Relaxed structures from a DFT study of these cases:
- a Si vacancy with added 2 H near the interface of amorphous SiO2 on amorphous InGaZnO4
- a Si vacancy near the interface of amorphous SiO2 on amorphous InGaZnO4

They can include metastable forms and reference structures, such as a clean host or a free molecule. Learned potentials proposed many of the starting structures, and made any amorphous part.

A periodic cell (Ga20H2In20O150Si34Zn20), relaxed in r2SCAN:
246
Lattice="11 0 0 0 11 0 0 0 26.3236" pbc="T T T"
Si 9.303 10.06 0.067
O 4.746 10.275 0.067
O 7.612 9.949 0.16
O 9.751 0.534 0.382
O 6.72 1.879 0.384
O 4.635 3.732 0.54
O 1.563 7.479 0.507
Zn 8.84 2.122 0.629
Zn 0.479 5.784 0.552
Ga 6.279 0.148 0.718
O 2.167 2.506 0.706
O 2.089 10.422 0.808
In 5.41 5.765 0.901
O 9.577 6.018 0.979
O 6.662 7.424 1.138
O 10.006 9.027 1.129
In 8.656 7.55 1.901
Ga 0.934 8.739 1.883
Zn 3.011 3.883 1.969
O 9.033 3.303 2.12
In 1.927 1.023 2.185
O 1.102 4.764 2.162
O 6.08 10.794 2.483
O 4.314 5.422 2.66
Zn 4.653 9.39 2.699
Ga 10.687 3.667 2.8
O 2.723 8.473 2.817
O 5.989 2.888 3.113
O 10.956 7.512 3.064
O 0.416 2.038 3.204
O 0.732 10.243 3.159
O 3.549 10.942 3.309
O 3.148 2.513 3.392
Zn 7.861 2.6 3.46
O 8.159 8.559 3.636
Zn 3.691 7.009 3.728
Ga 5.586 4.55 3.779
Zn 7.486 10.337 3.814
O 7.04 5.685 3.894
Zn 0.833 5.952 3.864
In 5.079 1.233 3.999
O 8.559 0.919 4.147
Ga 2.283 9.867 4.127
O 5.146 8.249 4.254
O 10.345 4.633 4.394
In 10.646 0.669 4.583
In 9.974 8.263 4.759
O 2.417 6.227 4.946
Zn 6.862 7.454 4.855
Ga 2.582 2.221 5.144
O 6.261 10.916 5.262
O 1.733 0.577 5.367
O 4.787 4.633 5.425
In 8.405 4.985 5.388
O 7.33 3.191 5.482
O 2.679 9.093 5.705
O 10.071 10.029 5.74
O 4.268 1.871 5.89
O 8.646 7.002 5.854
Zn 5.097 9.385 5.944
O 1.823 3.653 6
O 0.243 7.237 6.115
O 10.172 1.944 6.201
Zn 10.901 3.743 6.172
In 7.977 1.263 6.289
Ga 3.138 4.972 6.257
Ga 1.995 7.581 6.493
Ga 5.614 3.525 6.726
O 6.234 7.976 6.906
O 9.567 4.822 7.217
In 2.118 10.585 7.254
O 3.192 6.469 7.398
Ga 10.001 6.722 7.435
O 6.213 1.906 7.537
O 6.614 4.891 7.632
O 4.314 10.171 7.563
Ga 4.633 0.989 7.741
Zn 9.941 9.997 7.671
O 3.935 3.963 7.765
O 7.919 10.679 7.836
Zn 5.345 6.506 8.018
Ga 7.458 8.825 7.99
Zn 10.57 1.808 8.212
O 1.731 8.711 8.211
O 2.869 1.321 8.278
O 8.659 2.195 8.302
O 9.222 8.248 8.251
O 0.37 0.055 8.363
Ga 7.961 3.938 8.58
Ga 2.599 3.084 8.674
O 0.387 6.259 8.681
O 0.749 3.332 8.794
Ga 7.173 1.141 9.237
In 2.272 7.02 9.393
Ga 10.778 4.764 9.531
O 4.457 7.577 9.47
O 5.273 0.646 9.614
O 6.871 8.86 9.749
O 8.927 5 9.758
In 4.845 9.591 9.756
O 6.942 2.992 9.907
Zn 1.033 9.698 9.91
O 3.386 3.112 10.416
Zn 5.287 3.721 10.567
O 6.09 5.558 10.663
O 3.182 5.75 10.738
O 10.438 10.288 10.791
O 7.801 0.387 10.86
In 8.568 9.401 10.87
O 3.084 10.217 10.904
O 1.386 8.112 11.085
O 0.392 5.043 11.25
Ga 7.894 5.758 11.159
Ga 4.718 6.671 11.202
In 3.411 1.212 11.27
O 9.825 2.437 11.257
O 8.93 7.336 11.437
Zn 2.224 4.312 11.544
Ga 10.678 0.882 11.734
In 7.824 2.331 11.833
O 1.393 1.536 11.975
O 5.745 2.377 12.103
O 4.7 8.271 12.166
In 0.026 7.006 12.265
Zn 10.22 3.973 12.445
O 8.111 4.455 12.499
H 7.683 7.327 12.696
In 2.7 8.918 12.723
O 6.854 6.869 12.964
O 3.62 2.056 13.233
O 10.03 0.168 13.322
O 4.273 5.81 13.252
O 2.101 4.345 13.486
O 1.956 7.032 13.516
Si 5.179 2.367 13.649
H 4.75 4.96 13.569
O 10.223 8.492 13.566
O 10.374 5.568 13.661
Ga 5.658 8.233 13.836
O 1.379 10.076 13.839
O 8.138 1.882 13.972
In 1.707 2.254 13.994
O 10.693 2.805 14.01
Si 2.771 5.731 14
O 7.195 9.308 13.986
Si 10.797 9.945 14.025
O 5.503 3.869 14.24
Zn 7.164 0.168 14.34
In 7.087 5.196 14.323
O 5.605 1.142 14.547
O 4.129 9.212 14.523
Zn 8.633 8.268 14.709
Si 9.36 2.472 14.839
Si 9.814 5.408 15.142
O 8.88 4.014 15.314
O 5.76 6.856 15.299
O 8.603 6.474 15.354
O 3.064 5.668 15.586
O 10.096 9.947 15.576
O 1.974 2.157 15.982
O 9.723 1.556 16.133
Si 3.955 9.699 16.07
O 0.022 5.409 16.182
O 2.7 10.652 16.377
O 6.306 7.444 16.541
O 7.805 10.864 16.505
Si 9.431 0.032 16.59
O 5.333 10.388 16.552
O 4.377 3.748 16.914
Si 3.457 5.071 17.023
O 3.848 8.406 17.044
Si 2.377 1.087 17.082
Si 6.432 0.212 17.345
O 6.204 1.809 17.357
Si 5.05 7.515 17.646
Si 0.525 5.344 17.7
O 2.045 4.79 17.792
Si 4.87 2.569 17.895
O 4.381 6.076 17.908
O 3.677 1.493 17.984
O 9.902 10.717 18.089
O 1.194 0.933 18.175
O 0.483 6.867 18.266
O 10.501 4.423 18.54
O 6.516 10.683 18.871
Si 10.867 0.649 19.01
O 5.798 8.136 18.963
O 9.98 1.966 19.321
O 5.271 3.155 19.347
O 2.538 7.936 19.591
Si 1.067 7.269 19.709
Si 10.28 3.463 19.817
Si 5.838 9.551 19.805
O 4.278 9.835 20.161
O 0.247 10.943 20.397
O 3.08 4.006 20.487
O 0.103 8.328 20.455
O 1.188 5.925 20.586
O 0.625 3.389 20.704
Si 4.667 3.842 20.66
O 9.065 4.028 20.741
O 5.263 5.338 20.849
Si 3.289 8.729 20.792
Si 1.698 4.5 21.124
O 6.599 9.575 21.225
Si 0.573 9.648 21.284
O 2.151 9.504 21.637
O 4.071 7.627 21.695
O 4.967 2.952 21.971
Si 5.004 6.362 22.071
Si 8.791 3.881 22.328
O 6.465 6.889 22.463
O 7.524 2.928 22.58
O 1.842 4.678 22.715
O 10.803 9.757 22.677
Si 6.694 10.255 22.718
O 6.024 0.733 22.768
O 8.902 7.951 22.82
Si 6.07 2.328 22.969
O 10.147 3.353 23.02
O 8.286 10.507 22.971
O 8.505 5.326 23.062
Si 7.849 6.815 23.247
O 4.322 5.513 23.294
Si 9.401 9.412 23.359
O 6.06 9.307 23.838
Si 2.879 5.028 23.891
O 5.703 2.755 24.493
Si 10.572 3.385 24.59
O 2.349 6.329 24.715
O 0.743 2.297 24.81
O 2.963 3.665 24.768
O 7.606 6.902 24.853
O 9.648 9.41 24.944
O 2.999 0.894 25.121
O 2.835 9.068 25.068
O 10.919 4.88 25.167
O 9.14 3.126 25.341
Si 2.25 2.339 25.421
In 6.196 8.421 25.649
In 8.714 5.216 25.657
Si 2.759 7.556 25.698
Si 3.151 10.451 25.9
Si 5.92 3.168 26.047
O 6.841 4.521 26.202
O 4.314 7.25 26.16

A periodic cell (Ga20H2In20O150Si34Zn20), relaxed in r2SCAN:
246
Lattice="11 0 0 0 11 0 0 0 26.3236" pbc="T T T"
O 4.764 10.322 0.002
Si 9.289 10.095 0.11
O 7.599 9.989 0.187
O 9.749 0.567 0.418
O 6.71 1.91 0.397
O 4.632 3.771 0.548
O 1.539 7.508 0.512
Zn 8.83 2.161 0.604
Zn 0.455 5.802 0.568
Ga 6.259 0.18 0.74
O 2.16 2.532 0.707
O 2.135 10.464 0.814
In 5.383 5.809 0.929
O 9.552 6.049 0.967
O 6.624 7.475 1.13
O 9.98 9.052 1.169
In 8.613 7.571 1.884
Ga 0.912 8.717 1.926
Zn 2.982 3.891 1.991
O 9.01 3.304 2.127
In 1.924 1.029 2.192
O 1.065 4.763 2.17
O 6.035 10.774 2.493
O 4.278 5.415 2.679
Ga 10.665 3.648 2.809
Zn 4.622 9.37 2.758
O 2.708 8.461 2.851
O 5.946 2.847 3.126
O 10.944 7.491 3.086
O 0.724 10.24 3.149
O 0.398 2.022 3.215
O 3.11 2.508 3.418
Zn 7.826 2.575 3.441
O 3.522 10.927 3.363
O 8.116 8.525 3.643
Ga 5.531 4.507 3.794
Zn 3.653 6.99 3.774
Zn 7.461 10.306 3.811
O 6.984 5.637 3.897
Zn 0.801 5.922 3.898
In 5.059 1.2 4.042
O 8.528 0.896 4.127
Ga 2.243 9.864 4.171
O 5.117 8.219 4.314
O 10.323 4.587 4.419
In 10.611 0.639 4.569
In 9.921 8.202 4.774
Zn 6.829 7.402 4.877
O 2.396 6.163 4.969
Ga 2.537 2.176 5.166
O 6.253 10.871 5.28
O 1.68 0.533 5.404
O 4.744 4.552 5.449
In 8.369 4.934 5.379
O 7.299 3.142 5.489
O 2.571 9.04 5.737
O 10.023 9.991 5.707
O 8.587 6.943 5.841
O 4.211 1.802 5.916
Zn 5.116 9.326 6.008
O 1.796 3.594 6.072
O 0.189 7.136 6.103
O 10.137 1.883 6.22
Zn 10.866 3.686 6.192
In 7.945 1.218 6.281
Ga 3.117 4.923 6.309
Ga 1.932 7.504 6.505
Ga 5.596 3.479 6.755
O 6.224 7.92 6.999
O 9.513 4.766 7.228
In 2.054 10.507 7.308
O 3.111 6.413 7.435
O 6.177 1.833 7.518
Ga 9.983 6.646 7.457
O 6.614 4.848 7.63
Zn 9.861 9.978 7.622
O 4.263 10.102 7.578
Ga 4.586 0.923 7.737
O 3.926 3.897 7.821
O 7.874 10.633 7.843
Ga 7.469 8.77 8.054
Zn 10.533 1.745 8.249
Zn 5.484 6.442 8.221
O 9.233 8.195 8.204
O 1.632 8.63 8.236
O 2.822 1.239 8.309
O 8.631 2.14 8.326
O 0.283 10.97 8.416
Ga 7.966 3.903 8.572
Ga 2.564 3.006 8.686
O 0.373 6.18 8.704
O 0.72 3.256 8.846
Ga 7.129 1.076 9.21
In 2.284 6.949 9.406
O 4.43 7.532 9.539
O 5.24 0.591 9.608
Ga 10.773 4.707 9.583
O 6.852 2.965 9.835
O 8.938 4.854 9.826
O 6.875 8.797 9.8
Zn 0.683 9.431 9.835
In 4.86 9.532 9.788
O 3.347 2.994 10.447
Zn 5.226 3.763 10.511
O 6.143 5.611 10.549
O 3.24 5.641 10.704
O 7.759 0.39 10.863
O 3.173 10.091 10.992
O 10.348 10.147 10.974
O 1.344 8.01 11.086
In 8.421 9.301 11.138
Ga 7.943 5.821 11.206
In 3.378 1.086 11.257
O 0.404 4.929 11.316
Ga 4.727 6.612 11.281
O 9.15 7.245 11.262
O 9.894 2.253 11.396
Zn 2.226 4.25 11.514
In 7.831 2.366 11.663
Ga 10.725 0.695 11.907
O 5.745 2.508 12.111
O 1.441 1.315 12.159
In 0.026 6.892 12.32
O 4.859 8.308 12.254
O 8.083 4.345 12.428
Zn 10.247 3.827 12.494
H 6.307 7.263 12.727
In 2.682 8.815 12.693
O 7.061 6.663 12.873
O 4.62 5.613 13.068
O 7.463 9.334 13.101
O 2.195 6.812 13.344
O 3.767 1.513 13.371
O 2.417 4.179 13.444
O 9.962 10.915 13.522
Si 5.339 1.908 13.576
Zn 7.955 0.105 13.72
O 6.011 0.403 13.744
O 10.343 5.375 13.736
Ga 5.652 9.424 13.691
Si 3.149 5.59 13.824
O 10.015 8.165 13.774
In 6.533 4.821 13.851
O 1.214 9.653 13.901
O 8.318 1.982 14.014
O 10.894 2.68 14.048
In 1.937 2.208 14.075
Zn 8.124 7.719 14.235
Si 10.668 9.587 14.235
O 3.934 9.582 14.432
O 5.703 3.092 14.622
Si 9.629 2.235 14.886
O 6.295 8.066 15.117
Si 9.649 5.368 15.162
O 8.137 5.897 15.191
O 3.466 5.69 15.403
O 9.295 3.729 15.714
O 10.124 9.713 15.796
Si 3.864 9.98 16.01
O 9.931 1.3 16.149
O 2.022 2.397 16.087
O 10.718 5.845 16.254
O 5.244 10.775 16.333
H 8.581 3.701 16.369
O 2.587 10.874 16.387
O 6.438 8.127 16.583
O 7.83 10.884 16.558
Si 9.454 10.851 16.711
Si 3.557 5.276 16.945
O 3.869 8.688 16.982
O 4.387 3.91 17.086
Si 2.364 1.289 17.175
Si 6.427 0.34 17.255
O 6.252 1.957 17.328
O 2.041 5.189 17.544
Si 5.114 7.827 17.554
Si 0.477 5.616 17.654
O 4.522 6.34 17.71
O 3.716 1.605 18.039
Si 4.922 2.677 17.954
O 9.924 10.719 18.241
O 1.19 1.098 18.264
O 0.416 7.065 18.366
O 10.604 4.522 18.488
O 6.371 10.812 18.783
O 5.748 8.285 18.991
Si 10.864 0.747 19.084
O 9.968 2.084 19.313
O 5.371 3.192 19.422
O 2.536 8.082 19.642
Si 10.327 3.584 19.782
Si 1.069 7.406 19.789
Si 5.811 9.705 19.811
O 4.272 9.974 20.252
O 3.106 4.079 20.396
O 0.271 0.082 20.488
O 1.236 6.021 20.593
O 0.123 8.443 20.581
O 0.659 3.482 20.68
Si 4.685 3.917 20.677
O 9.118 4.173 20.704
O 5.243 5.426 20.862
Si 3.296 8.848 20.86
Si 1.748 4.581 21.094
O 6.648 9.749 21.189
Si 0.595 9.781 21.378
O 4.073 7.718 21.734
O 2.171 9.621 21.725
O 4.93 3.055 22.018
Si 5.015 6.453 22.088
Si 8.807 3.988 22.287
O 6.489 6.98 22.428
O 7.513 3.057 22.504
O 1.927 4.72 22.682
Si 6.716 10.362 22.717
O 6.048 0.841 22.779
O 8.915 8.051 22.831
O 10.821 9.888 22.767
Si 6.085 2.437 22.969
O 10.144 3.426 22.995
O 8.531 5.423 23.044
O 8.303 10.606 23.008
Si 7.86 6.908 23.238
O 4.361 5.606 23.332
Si 9.406 9.502 23.402
O 6.08 9.378 23.806
Si 2.913 5.085 23.897
O 5.761 2.86 24.5
Si 10.562 3.44 24.571
O 2.338 6.374 24.709
O 0.742 2.362 24.796
O 2.97 3.719 24.776
O 7.585 6.961 24.84
O 9.63 9.446 24.987
O 2.99 0.943 25.103
O 2.818 9.108 25.065
O 10.9 4.932 25.157
O 9.127 3.167 25.314
Si 2.247 2.388 25.419
In 8.696 5.266 25.631
In 6.165 8.485 25.633
Si 2.738 7.599 25.703
Si 3.157 10.499 25.881
Si 5.933 3.221 26.073
O 4.29 7.293 26.17
O 6.854 4.569 26.267

A periodic cell (Ga20H2In20O150Si34Zn20, charge -2), relaxed in r2SCAN:
246
Lattice="11 0 0 0 11 0 0 0 26.3236" pbc="T T T"
O 4.397 7.324 0.033
Si 9.394 10.128 0.052
O 7.716 10.038 0.175
O 9.878 0.609 0.265
O 6.786 1.92 0.438
Zn 0.542 5.786 0.526
Zn 8.903 2.149 0.616
O 4.71 3.802 0.619
O 1.606 7.507 0.57
Ga 6.337 0.181 0.741
O 2.192 2.544 0.681
O 9.661 6.087 0.895
O 2.314 10.522 0.857
O 6.818 7.519 1.077
O 10.121 9.124 1.129
In 5.6 5.814 1.218
In 8.798 7.627 1.822
Zn 2.867 3.942 1.949
Ga 0.912 8.711 1.985
O 8.973 3.342 2.097
In 1.917 1.068 2.209
O 0.975 4.768 2.183
O 6.002 10.715 2.466
O 4.009 5.405 2.659
Zn 4.533 9.381 2.745
Ga 10.6 3.651 2.859
O 2.658 8.496 2.89
O 5.841 2.757 3.105
O 10.871 7.525 3.147
O 0.721 10.291 3.127
O 0.302 1.994 3.153
O 6.628 5.56 3.188
O 2.989 2.586 3.437
Zn 7.765 2.685 3.417
O 3.509 10.954 3.434
O 8.135 8.61 3.49
Ga 5.277 4.397 3.696
Zn 3.514 6.972 3.787
Zn 7.503 10.358 3.752
Zn 0.691 5.909 3.926
O 8.506 0.96 4.081
In 5.112 1.11 4.082
Zn 6.738 7.253 4.217
Ga 2.188 9.919 4.213
O 5.049 8.182 4.272
O 10.302 4.539 4.497
In 10.569 0.652 4.582
In 9.744 8.149 4.869
O 2.282 6.145 5.019
Ga 2.563 2.187 5.194
O 6.326 10.82 5.29
O 1.653 0.575 5.402
O 7.261 3.133 5.366
O 4.766 4.667 5.441
O 8.213 6.832 5.387
In 8.276 4.873 5.724
O 2.379 9.012 5.735
O 9.944 9.99 5.714
O 4.291 1.923 5.855
Zn 5.256 9.222 6.027
O 10.055 1.912 6.235
O 0.035 7.144 6.214
In 7.923 1.206 6.286
O 1.865 3.544 6.284
Zn 10.885 3.711 6.29
Ga 3.143 4.983 6.341
Ga 1.799 7.513 6.574
Ga 5.553 3.435 6.698
O 6.264 7.968 7.171
O 9.639 4.898 7.292
In 2.07 10.487 7.318
O 4.231 10.135 7.4
O 6.197 1.837 7.501
O 6.773 4.723 7.49
O 2.912 6.381 7.499
Zn 9.936 9.917 7.672
Ga 4.627 0.889 7.751
Ga 10.13 6.64 7.765
O 4.018 3.926 7.869
O 7.939 10.677 7.91
O 2.841 1.292 8.116
O 9.177 8.163 8.156
Ga 7.446 8.871 8.216
Zn 10.42 1.71 8.262
Zn 5.725 6.492 8.294
O 1.565 8.637 8.288
O 0.302 0.013 8.402
O 8.567 2.214 8.434
Ga 2.391 3.032 8.431
O 0.525 3.285 8.724
Ga 7.781 3.875 8.845
O 0.39 6.174 9.02
Ga 7.164 1.07 9.292
O 5.298 0.543 9.545
In 2.321 7.01 9.498
O 4.398 7.664 9.466
Ga 10.731 4.617 9.768
O 8.885 4.957 9.87
O 6.667 2.909 10.016
O 6.14 5.605 10.01
O 6.895 8.898 9.964
In 4.797 9.608 10.027
Zn 0.99 9.728 10.063
O 2.882 3.089 10.214
Zn 4.87 3.909 10.153
O 3.392 5.651 10.746
O 2.869 10.368 10.823
O 7.849 0.463 10.918
O 10.39 10.31 10.96
Ga 4.878 6.73 11.112
Ga 7.799 5.942 11.162
O 1.417 8.057 11.195
In 3.15 1.344 11.34
In 8.448 9.441 11.321
O 9.646 2.49 11.53
O 0.366 4.938 11.492
O 9.056 7.331 11.524
Zn 2.286 4.339 11.636
Ga 10.528 0.911 11.902
In 7.577 2.382 11.927
O 4.682 3.003 11.927
O 4.567 8.541 11.983
O 1.223 1.642 12.195
O 6.435 6.85 12.16
O 7.744 4.488 12.447
In 0.032 6.955 12.375
Zn 10.092 3.973 12.702
In 2.657 8.88 12.815
O 6.146 1.2 13.023
O 4.335 6.069 13.349
O 7.37 9.371 13.326
Si 4.988 2.299 13.371
Ga 5.788 8.264 13.436
O 9.825 0.053 13.453
O 3.611 1.429 13.586
O 2.324 4.303 13.604
In 6.206 5.186 13.744
O 1.911 6.953 13.662
O 9.98 5.673 13.821
O 10.234 8.435 13.754
O 1.319 10.102 13.782
Zn 7.599 0.21 13.955
Si 2.931 5.749 14.095
In 1.743 2.278 14.163
Zn 8.482 7.787 14.201
Si 10.775 9.915 14.155
O 8.209 2.026 14.295
O 10.727 2.92 14.283
O 5.433 3.418 14.434
O 4.29 9.04 14.491
O 6.708 7.06 14.656
Si 9.403 2.613 15.175
Si 9.858 5.428 15.407
O 8.967 4.109 15.742
O 3.288 5.71 15.698
O 10.458 10.097 15.758
O 9.125 6.779 16.001
Si 4.295 9.678 15.982
O 2.002 1.98 16.133
O 0.303 5.314 16.128
H 6.648 7.018 16.078
O 5.557 10.714 16.057
O 9.827 1.632 16.406
O 2.963 10.479 16.427
O 8.005 10.802 16.501
Si 9.606 0.061 16.712
H 8.399 6.735 16.662
Si 2.559 0.898 17.142
O 4.551 3.806 17.095
O 6.751 6.968 17.112
O 4.597 8.543 17.091
Si 6.588 0.229 17.185
Si 3.612 5.114 17.154
O 6.395 1.828 17.367
Si 0.699 5.356 17.681
Si 5.041 2.534 17.946
O 2.191 4.765 17.871
Si 5.424 7.42 17.904
O 3.885 1.412 17.955
O 4.398 6.18 18.094
O 0.663 6.902 18.201
O 9.997 10.721 18.241
O 1.457 0.632 18.309
O 10.62 4.522 18.554
O 6.45 10.536 18.642
Si 0.059 0.607 19.089
O 10.301 2.017 19.291
O 5.928 8.045 19.332
O 5.395 3.012 19.458
O 2.654 8.113 19.498
Si 1.228 7.356 19.634
Si 10.429 3.523 19.806
Si 5.946 9.593 19.851
O 4.408 9.908 20.27
O 0.229 8.366 20.413
O 3.19 3.974 20.523
O 1.453 6.041 20.534
O 0.322 10.987 20.549
Si 4.769 3.775 20.721
O 9.133 3.976 20.683
O 0.716 3.558 20.767
Si 3.4 8.765 20.786
O 5.38 5.268 20.879
Si 1.853 4.61 21.139
O 6.795 9.838 21.195
Si 0.684 9.636 21.332
O 4.113 7.576 21.635
O 2.262 9.488 21.675
Si 5.101 6.363 22.038
O 5.012 2.927 22.069
Si 8.86 3.91 22.278
O 6.553 6.957 22.352
O 7.58 2.987 22.572
O 1.985 4.835 22.725
O 10.944 9.672 22.743
O 8.966 7.995 22.787
Si 6.859 10.339 22.756
O 8.586 5.381 22.943
O 6.158 0.785 22.951
O 10.204 3.387 22.993
O 8.456 10.577 23.008
Si 6.16 2.386 23.068
Si 7.91 6.851 23.183
O 4.461 5.572 23.323
Si 9.505 9.412 23.384
O 6.249 9.281 23.785
Si 3.017 5.094 23.934
O 5.82 2.874 24.567
Si 10.639 3.434 24.561
O 0.821 2.352 24.757
O 3.059 3.693 24.752
O 2.509 6.354 24.823
O 7.638 6.889 24.779
O 9.708 9.369 24.971
O 3.06 0.938 25.077
O 10.994 4.927 25.117
O 2.915 9.087 25.129
O 9.212 3.173 25.323
Si 2.317 2.378 25.398
In 8.748 5.25 25.634
In 6.246 8.451 25.642
Si 2.865 7.594 25.825
Si 3.269 10.512 25.884
Si 5.993 3.251 26.144
O 4.894 10.345 26.231
O 6.934 4.577 26.317

A periodic cell (Ga20H2In20O150Si34Zn20, charge -2), relaxed in r2SCAN:
246
Lattice="11 0 0 0 11 0 0 0 26.3236" pbc="T T T"
O 4.399 7.303 0.033
Si 9.396 10.115 0.031
O 7.716 10.024 0.155
O 9.877 0.595 0.256
O 6.778 1.906 0.444
Zn 0.541 5.774 0.509
Zn 8.89 2.127 0.605
O 4.699 3.787 0.637
O 1.609 7.49 0.568
Ga 6.337 0.162 0.739
O 2.188 2.519 0.678
O 9.659 6.07 0.895
O 2.297 10.494 0.854
O 6.823 7.511 1.08
O 10.128 9.113 1.108
In 5.606 5.806 1.228
In 8.809 7.621 1.82
Zn 2.89 3.922 1.934
Ga 0.924 8.713 1.971
O 8.98 3.314 2.087
In 1.928 1.052 2.209
O 0.989 4.751 2.161
O 6.012 10.703 2.467
O 4.019 5.395 2.664
Zn 4.543 9.371 2.741
Ga 10.61 3.636 2.831
O 2.665 8.487 2.887
O 5.849 2.742 3.11
O 10.876 7.528 3.136
O 0.732 10.285 3.129
O 0.332 1.994 3.173
O 6.638 5.546 3.203
O 3.02 2.566 3.429
Zn 7.775 2.657 3.41
O 3.518 10.939 3.434
O 8.144 8.599 3.492
Ga 5.282 4.382 3.701
Zn 3.525 6.965 3.785
Zn 7.509 10.347 3.753
Zn 0.706 5.906 3.885
O 8.526 0.939 4.083
In 5.108 1.105 4.095
Zn 6.745 7.248 4.222
Ga 2.198 9.903 4.216
O 5.057 8.176 4.27
O 10.293 4.55 4.451
In 10.587 0.63 4.58
In 9.751 8.133 4.874
O 2.28 6.138 5
Ga 2.56 2.181 5.181
O 6.335 10.818 5.29
O 1.672 0.561 5.416
O 7.28 3.112 5.35
O 4.758 4.641 5.445
O 8.218 6.819 5.392
In 8.293 4.855 5.679
O 2.381 9 5.74
O 9.956 9.975 5.719
O 4.274 1.903 5.882
Zn 5.266 9.227 6.019
O 10.088 1.916 6.213
O 1.854 3.539 6.24
Zn 10.904 3.715 6.203
O 0.028 7.103 6.21
In 7.949 1.197 6.287
Ga 3.121 4.96 6.332
Ga 1.788 7.494 6.553
Ga 5.558 3.42 6.694
O 6.293 7.98 7.143
O 9.654 4.84 7.267
In 2.093 10.487 7.333
O 4.231 10.141 7.387
O 6.217 1.833 7.483
O 6.793 4.706 7.456
O 2.898 6.364 7.48
Zn 9.961 9.898 7.68
Ga 4.659 0.881 7.77
Ga 10.135 6.588 7.769
O 4.012 3.93 7.877
O 7.965 10.661 7.92
O 9.198 8.132 8.142
Zn 10.493 1.744 8.222
Zn 5.777 6.47 8.219
Ga 7.476 8.852 8.215
O 2.885 1.277 8.262
O 1.543 8.619 8.276
O 0.325 0.022 8.376
O 8.616 2.182 8.406
Ga 2.495 3.037 8.569
Ga 7.845 3.857 8.787
O 0.647 3.24 8.858
O 0.409 6.124 9.011
Ga 7.229 1.033 9.303
O 4.416 7.656 9.387
O 5.366 0.503 9.533
In 2.326 7.003 9.476
Ga 10.761 4.586 9.815
O 8.917 4.952 9.831
O 6.2 5.624 9.943
O 6.712 2.888 9.951
O 6.905 8.869 9.958
Zn 0.924 9.63 10.03
In 4.821 9.585 10.007
Zn 5 3.922 10.209
O 3.109 3.074 10.375
O 2.831 10.244 10.732
O 3.411 5.694 10.753
O 10.333 10.265 10.873
O 7.882 0.464 10.963
Ga 4.927 6.747 11.007
Ga 7.823 5.931 11.146
In 2.91 1.196 11.21
O 1.392 8 11.189
O 9.608 2.53 11.431
In 8.423 9.4 11.353
O 0.388 4.924 11.531
O 9.059 7.314 11.489
Zn 2.336 4.416 11.678
Ga 10.376 0.895 11.788
In 7.545 2.455 11.898
O 4.557 8.509 11.944
O 1.087 1.588 12.116
O 5.24 3.644 12.146
O 6.403 6.773 12.144
In 0.009 6.945 12.4
O 7.901 4.529 12.47
Zn 9.977 4.02 12.674
In 2.643 8.817 12.802
O 6.041 1.285 12.912
O 3.552 1.78 13.174
Si 5.022 2.501 13.318
O 7.286 9.343 13.305
O 9.763 0.037 13.363
Ga 5.722 8.148 13.447
O 4.33 6.209 13.534
O 2.347 4.369 13.626
In 6.149 5.102 13.686
O 1.863 6.987 13.717
O 10.174 8.45 13.724
O 1.284 10.092 13.693
Zn 7.454 0.21 13.832
O 9.992 5.712 13.857
In 1.665 2.347 14.038
Si 10.736 9.934 14.085
O 8.146 1.991 14.234
O 10.65 2.921 14.215
Si 2.906 5.814 14.184
Zn 8.454 7.778 14.241
O 4.262 9.049 14.461
O 5.395 3.368 14.62
O 6.723 7.004 14.641
Si 9.332 2.602 15.118
Si 9.82 5.414 15.423
O 8.899 4.096 15.684
O 10.437 10.137 15.689
O 3.165 5.73 15.797
O 2.098 1.959 15.953
Si 4.279 9.662 15.962
O 5.529 10.713 16.039
O 9.105 6.756 16.056
H 6.603 6.928 16.058
O 0.254 5.239 16.157
O 9.773 1.641 16.358
O 2.938 10.453 16.398
O 7.976 10.784 16.51
Si 9.574 0.065 16.669
H 8.351 6.693 16.683
Si 2.554 0.91 17.043
O 6.678 6.864 17.098
O 4.591 8.52 17.057
Si 6.559 0.228 17.174
O 4.52 3.839 17.167
Si 3.546 5.115 17.228
O 6.373 1.829 17.358
Si 0.644 5.313 17.707
O 3.859 1.407 17.895
Si 5.017 2.527 17.942
O 2.13 4.717 17.937
Si 5.387 7.392 17.897
O 1.401 0.738 18.173
O 4.316 6.202 18.157
O 0.613 6.866 18.206
O 9.998 10.715 18.189
O 10.552 4.497 18.578
O 6.395 10.543 18.634
Si 0.057 0.611 19.027
O 10.258 1.985 19.311
O 5.919 8.042 19.304
O 5.356 2.941 19.479
O 2.601 8.096 19.49
Si 1.18 7.33 19.635
Si 10.387 3.491 19.825
Si 5.906 9.585 19.836
O 4.364 9.874 20.26
O 0.18 8.342 20.41
O 3.169 3.969 20.534
O 1.414 6.026 20.55
O 0.415 10.957 20.451
Si 4.745 3.737 20.728
O 9.092 3.939 20.703
O 0.688 3.537 20.769
Si 3.368 8.722 20.778
O 5.387 5.22 20.877
Si 1.824 4.593 21.143
O 6.747 9.832 21.188
Si 0.671 9.621 21.297
O 4.102 7.528 21.599
O 2.232 9.419 21.694
Si 5.094 6.325 22.022
O 4.974 2.903 22.088
Si 8.829 3.882 22.297
O 6.541 6.93 22.346
O 7.546 2.967 22.602
O 1.96 4.81 22.732
O 10.887 9.728 22.68
O 8.953 7.982 22.78
Si 6.808 10.318 22.753
O 6.111 0.762 22.967
O 10.18 3.358 22.998
O 8.572 5.36 22.958
O 8.401 10.56 23.014
Si 6.122 2.363 23.085
Si 7.898 6.835 23.18
O 4.446 5.545 23.311
Si 9.478 9.414 23.36
O 6.201 9.251 23.777
Si 3.005 5.07 23.929
O 5.786 2.85 24.585
Si 10.627 3.418 24.561
O 0.808 2.336 24.759
O 3.05 3.671 24.753
O 2.507 6.33 24.826
O 7.63 6.882 24.778
O 9.717 9.37 24.944
O 3.047 0.913 25.076
O 10.983 4.914 25.109
O 2.916 9.065 25.126
O 9.2 3.165 25.327
Si 2.306 2.355 25.395
In 8.736 5.239 25.633
In 6.239 8.433 25.639
Si 2.867 7.572 25.822
Si 3.261 10.489 25.884
Si 5.978 3.235 26.155
O 4.884 10.329 26.243
O 6.92 4.564 26.317
